DFT results

r2SCAN+rVV10//rev-vdW-DF2 run on Al(CH3)Br adsorbed on Al/Sc-terminated Al3Sc(111) (remark: the same calculation in rev-vdW-DF2 missed its lab check) finished: formation energy (against Al(s), HBr(g), CH4(g) and H2(g)) = -1.81 eV
r2SCAN on HSE06 geometries run on HfSiO4 [I41/amd], Si on Hf's site, charge +2, spin 1, about C1 symmetry, nucleus: Si with 5 O at 1.70 to 1.91 Å and 1 Si at 2.52 Å, part of the defect, 2.68 Å from the atom with the most spin (remark: a lower, rearranged state exists) finished: net spin on the atom (in its Voronoi cell) = -0.004 electrons
PBE0-D3(BJ)//ωB97X-D3(BJ) run on the gas-phase ion-pair formation e⁻ + SiHMeCl → SiHMe⁺ + Cl⁻ + e⁻ (remark: not checked against measurements) finished: thermochemical threshold energy at 0 K = 8.58 eV
HSE06 ΔSCF on r2SCAN+rVV10 geometries run on amorphous InGaZnO₄ with a surface OH density of 6.9 nm⁻², surface O atom (bonded to Zn and Ga, and to O of the adsorbate; 0.6 Å below the adsorbate-free surface's top heavy atom) beside intact adsorbed O3, surface coverage 0.86 nm⁻² (remark: its lab check passed, but had no case like this; one small patch, and a learned potential made the glass; the surface is metastable, as it has a lower form; a bond of the surface opens; less sure, as electrons probably drifted into a level that the hole pulls down) finished: core-level O 1s binding energy (from the vacuum level of the adsorbate-free surface, calibrated to one measured line) = 537.07 eV, core-level O 1s binding-energy shift (relative to the substrate's own line) = 2.53 eV
PBE0-D3(BJ)//ωB97X-D3(BJ) run on dissociative ionization of gaseous WF(NH₂) into W(NH₂) + F⁺ + 2 e⁻ by electron impact (remark: not checked against measurements; a ground state's spin is unsure) finished: thermochemical threshold energy at 0 K = 23.39 eV
harmonic transition-state theory on r2SCAN+rVV10//rev-vdW-DF2 run on H loss from SiH₃* to give SiH₂* and H* on the Si-terminated (10-11) facet of hexagonal-phase MoSi₂ (remark: the same calculation in rev-vdW-DF2 missed its lab check on barriers) finished: log10 of the forward rate constant in s⁻¹ (200 °C) = 12.7, log10 of the forward rate constant in s⁻¹ (300 °C) = 12.7, log10 of the forward rate constant in s⁻¹ (400 °C) = 12.7, log10 of the backward rate constant in s⁻¹ (300 °C, per site at unit coverages) = 8.4
DFT-PBEsol run on CoSi2 [Fm-3m], randomly placed B atoms on Si sites, 5.8 per 100 lattice sites, or 9% of the Si sites (remark: many defects may have changed form on relaxing) finished: density = 5.13 g/cm³, volume change from the perfect crystal with as many sites (uncertain by 0.5 points or more) = -3.4 %
DFT-r2SCAN run on amorphous In-Zn-O with In:Zn = 5:1, O atom (of a hydroxyl; neighbours In at 2.10 Å (which has 4 O), In at 2.29 Å (6 O), In at 2.38 Å (6 O); H at 1.002 Å; 1.0 Å from the defect) at interstitial H (charge +1; as a hydroxyl; nearest metals In at 2.5 Å, In at 2.7 Å, In at 2.8 Å, In at 2.8 Å and In at 2.9 Å) (remark: such values missed their lab check; a learned potential made the glass; the sign means little, as η is near 1) finished: quadrupole coupling C_Q of ¹⁷O = 4.26 MHz, field-gradient asymmetry η = 0.97
LC-ωPBE-D3(BJ)/SMD//B3LYP-D4 run on reaction CH₃C(O)OOH + GeH₂(GeH₃)₂ → CH₃COOH + GeH(OH)(GeH₃)₂ in aqueous solution, 1 M undissociated species in pure water, implicit solvent only (remark: checked against only a few measurements) finished: Gibbs energy of reaction at 25 °C = -355.8 kJ/mol
ωB97M-V/SMD//B3LYP-D4 run on transition state in the aqueous cleavage of the Si-O bond of Si(CH3)3-OSi(OH)3 (a cluster model of a silylated oxide or low-k film) by HF with H3PO4, 3 further explicit waters, etchant at 1 mol/L, its parts already together, direct path with no adduct; at this point: Si-F forms, Si-O breaks and 2 H transfers finished: Si-O Wiberg bond order (bond to the leaving group) = 0.32, intrinsic atomic orbital charge on the central Si = 1.54 e, intrinsic atomic orbital charge on the leaving O = -0.97 e, Si-F Wiberg bond order (forming bond) = 0.38
PBEsol ΔSCF on r2SCAN+rVV10 geometries run on clean AlN(10-10), surface Al atom (bonded to 3 N; 0.2 Å below the surface's top heavy atom; one of 6 alike) (remark: its lab check passed, but had no case like this; its calibration, in a metal, may not carry over) finished: core-level Al 2p3/2 binding energy (from the vacuum level, calibrated to one measured line) = 78.24 eV
HSE06 ΔSCF on r2SCAN+rVV10 geometries run on gaseous tetramethoxotitanium (Ti(OMe)4), Ti atom (bonded to 4 O), gas phase, single molecule (remark: its calibration, in a metal, may not carry over; less sure for a transition metal in a compound) finished: core-level Ti 2p3/2 binding energy (from the vacuum level, calibrated to one measured line) = 462.83 eV
rev-vdW-DF2 run on atomic O adsorbed on TiN(111), with a full layer of F in the places of the next N, coverage of 1.08 nm⁻² (remark: an idealized termination; a bond of the surface opens) finished: shortest bond from adsorbate O to surface Ti = 1.94 Å
transition-state theory on rev-vdW-DF2//r2SCAN+rVV10 run on bare α-Al2O3(0001), etch step Br2(g) → Br (on 1 Al) + Br (on 1 O) (Br2 breaking its Br-Br bond), 1.37 nm² cell (remark: not checked against measurements) finished: log10 of the rate of crossing the barrier in s⁻¹ (from the gas at 1 Torr, per free site, 600 °C) = 3.8, log10 of the rate constant of crossing the barrier in s⁻¹ (from the adsorbed state, 25 °C) = 5.7, log10 of the rate constant of crossing the barrier in s⁻¹ (from the adsorbed state, 250 °C) = 8.6, log10 of the rate constant of crossing the barrier in s⁻¹ (from the adsorbed state, 600 °C) = 10.1
RPBE//rev-vdW-DF2 run on HCN* → CH* + N* on Ru(0001) precovered with 7.9 F/nm², A = 1.02 nm² (remark: not checked against measurements) finished: reaction energy (each species adsorbed separately) = -1.27 eV
PBE0-D3(BJ) on r2SCAN+rVV10 geometries run on amorphous phase of Y₂Si₂O₇, reaction Si-O + H2O → Si-OH + H-O of one molecule with one Si-O bond, at one typical 1.66 Å bond of the attacked SiO4 unit, leaving O shared by 1 Si and 2 Y, its other bonds at 99° and 126° to this one (remark: the same calculation in r2SCAN+rVV10 missed its lab check on reaction energies; a learned potential made the glass; other bonds change too; the search is unsure in glasses with a metal) finished: reaction energy (from the free gas and the empty glass, negative if favourable) = 0.79 eV
RPBE + harmonic transition-state theory on rescaled r2SCAN geometries and vibrations run on intermetallic Ni₃Al [Pm-3m, cubic], chlorine hopping between interstitial positions, p(HCl) = p(H₂) = 1 bar, assuming a dilute solution and no compound formation (remark: not checked against measurements; run without spin, though r2SCAN would give the crystal moments; the small cell strains the interstitial, raising its energy; the small cell strains the saddle, raising its energy) finished: log10 of the permeability in atoms/(m s) (100 °C) = -64.5, log10 of the permeability in atoms/(m s) (400 °C) = -28.1, log10 of the permeability in atoms/(m s) (800 °C) = -11.2
PBEsol (partly with r2SCAN force constants) + T-matrix and Boltzmann transport run on wurtzite BeO [P6₃mc, hexagonal], S_O center, uncharged defects at 1E20/cm3, mean over crystal directions (remark: the same calculation in r2SCAN missed its lab check) finished: lattice thermal conductivity at 300 K (with only the defect's mass change) = 266 W/(m K), lattice thermal conductivity at 300 K (with only the defect's force-constant change) = 264 W/(m K)
DFT-r2SCAN run on interfacial S in the Ir(111)/Ti-TiN(111) coincidence interface (Ti-terminated TiN), 1 solute per 1.02 nm², 16:13 surface unit cell match, twist angle 13.9°, TiN strain 0.8% and 0.8% (remark: this method missed its lab check; an idealized interface, with no sites tried inside the TiN; the conductor would break within itself first) finished: Rice-Wang change in the work of separation per solute atom (negative if embrittling) (solute on the Ir fracture surface) = -4.01 eV, change in the work of separation per area (solute on the Ir fracture surface) = -0.63 J/m²
r2SCAN+rVV10 with HSE06 band edges run on 3R-MoS2 [R3m], Na on Mo's site (remark: a charge may not be stable) finished: lowest stable charge = -3 e
rev-vdW-DF2 run on cyclo[C(CH₂CH₃)(O)CHCHCHCH]* → EtCp* + O* on Rh(211) finished: C-O distance in the transition state (breaking bond) = 1.93 Å, magnitude of the transition state's imaginary frequency (rigid slab) = 302 cm-1, net Bader charge on the adsorbate in the transition state = -0.67 e, zero-point correction to the forward barrier = -0.04 eV
ωB97M-V/SMD//B3LYP-D4 run on second intermediate in the aqueous cleavage of the Si-N bond of Si(NH2)3-NH2 (a cluster model of silicon nitride) by F⁻ with NH4⁺, 3 further explicit waters, etchant at 1 mol/L, its parts already together, associative path; at this point: adduct finished: Si-N Wiberg bond order (bond to the leaving group) = 0.42, intrinsic atomic orbital charge on the central Si = 1.77 e, intrinsic atomic orbital charge on the leaving N = -0.79 e, Si-F Wiberg bond order (new bond) = 0.48
DFT-PBEsol run on Ir(111)-supported Cu3 cluster, adsorption only, no surface reaction (remark: the same calculation in r2SCAN+rVV10 missed its lab check) finished: energy of the heaped or upright form less the flat-lying form = 1.48 eV
r2SCAN+rVV10 run on organosilicate glass (SiCOH) with CH3/Si = 2/3 (Si₂₇C₁₈O₄₅H₅₄ model), reaction Si-O + HBr → Si-Br + H-O of one molecule with one Si-O bond, product of the attack on Si with 3 O and 1 C neighbours, at one 1.63 Å bond chosen for a low-lying transition state, the departing O joined to 2 Si at 140° to the bond (remark: the glass is a bond-switching model) finished: Bader charge of the attacked Si = 3.02 e, Bader charge of the leaving O = -1.46 e, Bader charge of the molecule's Br = -0.71 e, Bader charge of the transferred H = 0.64 e